Calculated properties

We ran binary-encounter-Bethe (BEB) theory on G0W0 levels//ωB97X-D3(BJ) on gaseous SnI2 (name: tin diiodide) (remark: not checked against measurements) and found that its σ$_{ion}$ (total, electron impact, 70 eV) is 15.6 Å², its σ$_{ion}$ (total, electron impact, 100 eV) is 14.0 Å², its σ$_{ion}$ (total, electron impact, 200 eV) is 9.85 Å², its σ$_{ion}$ (total, electron impact, 500 eV) is 5.28 Å² and its σ$_{ion}$ (total, electron impact, 1000 eV) is 3.08 Å².